DFT results

SnCoHf (P-62c)
functional: MS-PBEl
DOS within ~0.4 eV of E_F: 0.419 states/eV per atom

Au2Nb3 (I4/mmm), Co-on-Au substitution, 25% Co substitution
functional: r2SCAN+rVV10
DOS within ~0.4 eV of E_F: 0.832 states/eV per atom

SrScPt2Zn (I-4m2)
functional: PBEsol
mean atomic volume: 21 Å^3/atom

Pt9InSn2 (P4/mmm), neutral Pt-on-Sn antisite, 24-atom cell, from the pure elements
functional: r2SCAN+D3(BJ)-ATM
formation energy: 2.3 eV

magnesium fluoride(010) surface (Pbcn), thickness t = 5.6 Å
functional: WC
remark: doubtful: it includes the strain energy of another functional's geometry
surface formation energy: 0.9 J/m²

orthorhombic beryllium silicon nitride (Pna2_1), Sb-on-Be substitution, on 1 of 8 sublattice sites
functional: HSE06
remark: doubtful: differences from other cells or methods may come from unequal k-meshes, smearings or other settings
maximum site-projected spin moment: 0.175 μ_B

ordered Ta0.75Nb0.25N(100) surface (Imm2), thickness t = 7.3 Å
functional: PET-MAD-S 1.6 (machine-learned potential)
surface formation energy: 3.4 J/m²

Al2Ga3BAs6 (P3m1), neutral F in an interstitial position, simulation box of 48 atoms
functional: r²SCAN
remark: doubtful
total spin moment m_s of the cell: 0.334 μ_B
maximum site-projected spin moment: 0.144 μ_B